Calculated properties

α-cristobalite SiO2(101) surface with a single-silanol density of 4.9 nm⁻², reaction O-MoCl4* + H2O → O-MoCl3(OH)* + HCl (co-reactant's ligand exchange; following O-H* + MoCl5 → O-MoCl4* + HCl; the grafted Mo is bonded to one O of the surface), surface supercell of 1.63 nm² | HSE06-D3(BJ)//r²SCAN+rVV10 (remark: r2SCAN+rVV10 missed its lab check on barriers; a lower path may exist) | activation barrier (from the adsorbed state) 1.01 eV | transition-state energy (relative to the separated reactants) 0.04 eV | reverse barrier (from the adsorbed products) 0.31 eV | overall barrier (largest rise from any state to a later one, desorption included) 1.19 eV
mono-F-terminated Si(100)-(2×1) (one F bonded to each dimer atom), etch step (*Si)2(*SiF)Si• + HBr(g) → (*Si)2(*SiF)SiBr + H(g) (the dangling bond taking Br from HBr), cell area 1.18 nm² | HSE06-D3(BJ)//r²SCAN+rVV10 (remark: this method missed its lab check on barriers; semilocal DFT tends to lower or remove radicals' barriers) | activation barrier (from the adsorbed state) 0.72 eV | transition-state energy (relative to the separated reactants) 0.39 eV | reverse barrier (from the adsorbed products) 0.15 eV | overall barrier (largest rise from any state to a later one, desorption included) 0.72 eV
otherwise H-covered 4H-SiC(000-1) with bilayer steps, reaction SiH2Cl2(g) → SiHCl2* + H* (dissociative adsorption; SiHCl2 goes to the C atom and H to the Si atom) at an atom of a step's edge and a top atom bonded to it (bare Si and bare C), 2.62 nm² cell | r²SCAN+rVV10 (remark: this method missed its lab check on barriers; no saddle was found; the barrier from the intact adsorbed state is unknown) | activation barrier (from the start of the path) 0.00 eV
otherwise H-passivated Si(001)-2×1 surface, reaction SiHCl3(g) → SiCl3* + H* (dissociative adsorption; SiCl3 goes to the Si atom and H to the Ge atom) at the two atoms of one dimer (bare Si and bare Ge), surface supercell of 2.36 nm² | r²SCAN+rVV10 (remark: this method missed its lab check on barriers) | activation barrier (from the adsorbed state) 0.62 eV | transition-state energy (relative to the separated reactants) 0.23 eV | reverse barrier 2.42 eV | overall barrier (largest rise from any state to a later one) 0.62 eV
a-Si:H supercell of composition H12Si108 (hydrogen atomic fraction 10%), reaction Si-Si + H2 → Si-H + H-Si of one molecule with one Si-Si bond, scission of a representative 2.44 Å Si–Si bond, attacked end attached to 4 Si, leaving end to 4 Si at 99°, 107° and 132° relative to the scissile bond | r²SCAN+rVV10 (remark: barely checked against measurements; a learned potential made the glass; other bonds change too; probably about 0.2 eV too low, to judge by coupled cluster on molecules; the highest of 4 saddles) | activation barrier (from the molecule's lowest state beside the bond) 2.13 eV
Mo(110) whose terrace holds 3.6 I atoms per nm², etch step *MoI3 + *I → MoI4(g) (the Mo is an adatom, and takes I from the terrace), cell area 1.12 nm² | RPBE//r²SCAN+rVV10 (remark: not checked against measurements) | activation barrier 0.15 eV | reverse barrier (from the adsorbed products) 0.22 eV
amorphous Al2O3 at a coverage of 7.2 OH/nm² after conversion of one O-H* site to O-Mo(NᵗBu)₂(NMe₂)* by Mo(NᵗBu)₂(NMe₂)₂ with release of HNMe₂, reaction Mo(NtBu)2(NMe2)* + H2 → MoH(NtBu)2* + HNMe2, supercell area of 2.22 nm² | rev-vdW-DF2//r²SCAN+rVV10 (remark: not checked against measurements; one patch of a glass that a learned potential made; the precursor's own reaction is doubtful; the slab has a lower form) | activation barrier (from the adsorbed state) 1.29 eV | transition-state energy (relative to the separated reactants) 1.21 eV | reaction energy (from the separated reactants to the adsorbed products) 0.17 eV | reaction energy (from the separated reactants to the separated products) 1.30 eV | desorption energy of the gaseous product 1.13 eV
β-Si3N4(0001) with 6.0 OH and 6.0 NH per nm², carrying the product of O-H* + MoO2(acac)2 → O-MoO2(acac)* + Hacac, reaction MoO2(acac)* + H2 → MoHO(OH)(acac)*, 1.50 nm² cell | optB88-vdW//r²SCAN+rVV10 (remark: not checked against measurements; the slab has a lower form) | activation barrier (from the adsorbed state) 1.54 eV | transition-state energy (relative to the separated reactants) 1.49 eV | reaction energy (from the separated reactants to the adsorbed products) 0.39 eV